Calculated properties

1. In–N bond scission in In(NH<sub>2</sub>)<sub>2</sub>(NH<sub>3</sub>)-NHIn(NH<sub>2</sub>)<sub>2</sub>(NH<sub>3</sub>), a molecular model of InN, via acidic hydrolysis with H<sub>3</sub>O⁺ in water, explicit solvation by 3 extra waters, 1 molar etchant, hydrolytic mechanism: LC-ωPBE-D3(BJ)/SMD//B3LYP-D4 (remark: this method missed its lab check; the metal has fewer neighbors than in many solids, so may react far more easily than its film; the metal may hold too few waters; ωB97M-V's barriers on metals are below measured ones; forms with a further bridge, which can be much lower, were left out) Gibbs energy barrier at 25 °C (largest rise from the reactants or any minimum reached first) 79.1 kJ/mol, log10 of the Eyring rate per bond in s⁻¹ (25 °C, 1 mol/L of etchant) -1.1
2. the aqueous cleavage of the Si-O bond of Si-OH at a corner of the cage Si4O6, whose other corners bear H (a cluster model of SiO2) by OH⁻, 3 further explicit waters, etchant at 1 mol/L, an alternative to the lowest path found, associative path: ωB97M-V/SMD//B3LYP-D4 (remark: this method missed its lab check) Gibbs energy barrier at 25 °C (largest rise from the reactants or any minimum reached first) 64.1 kJ/mol